Calculated properties

When the gas-phase dissociative electron attachment e⁻ + SiH(NMe2)2 → Si(NMe2)2 + H⁻ is calculated with r²SCAN-D4//ωB97X-D3(BJ) (remark: not checked against measurements), the thermodynamic threshold energy at 0 K is 1.37 eV.
We ran r²SCAN-D4//ωB97X-D3(BJ) on the gas-phase dissociative electron attachment e⁻ + SnHI2 → SnHI⁻ + I (remark: not checked against measurements) and found that its thermodynamic threshold energy at 0 K is -0.14 eV.